With r²SCAN+rVV10 on rev-vdW-DF2 geometries, we obtain for an ordered monolayer of the phosphonic acid C12H11O3P (R-PO(OH)2 → RPO3H* + ½ H2, R = biphenyl-4-yl) on bare Ni(111) surface (3.85 × 10¹⁴ molecules/cm², 2 per cell) (remark: this kind of calculation missed its lab check; such changes were mostly too negative) a work function shift ΔΦ on coating of -1.96 eV.
Calculations on an ordered monolayer of the thiol C2H6S (R-SH → RS* + ½ H2, R = ethyl) on bare Pt(111) (3.75 molecules per nm², 1 per cell) with BEEF-vdW on rev-vdW-DF2 geometries (remark: this kind of calculation missed its lab check; such changes were mostly too negative) yield a work function shift ΔΦ on coating of -1.93 eV.
With BEEF-vdW on rev-vdW-DF2 geometries, we obtain for an ordered monolayer of the sulfonic acid C12H26O3S (R-SO3H → RSO3* + H*, R = dodecyl, H* on a surface anion) on uncovered (110) surface of TiO₂ with the rutile structure (5.23 × 10¹⁴ molecules/cm², 2 per cell) (remark: this kind of calculation missed its lab check; sensitive to the slab's thickness; such changes were mostly too negative; not every molecule is bonded to the surface; protons moved, so the layer isn't quite the equation's product) a Φ_coated − Φ_uncoated (step in E_vac at zero band bending) of -1.08 eV.
With r²SCAN+rVV10 on rev-vdW-DF2 geometries, we obtain for an ordered monolayer of the alkyne C8H6 (R-C≡CH → RCC* + ½ H2, R = phenyl) on bare Al(111) surface (3.63 × 10¹⁴ molecules/cm², 1 per cell) (remark: this kind of calculation missed its lab check; such changes were mostly too negative; a thicker slab binds a little more weakly) a work function shift ΔΦ on coating of -1.13 eV.